DFT results

Calculations on Cs2Ba2Ca3H8S2 in I4/mmm, tetragonal with r²SCAN yield a shear modulus of 23 GPa and a Young's modulus of 55 GPa.
Calculations on LiHf3NiPt2AlSn2 in Imm2 with GGA-PBEsol yield a shear modulus of 76 GPa and a Young's modulus of 195 GPa.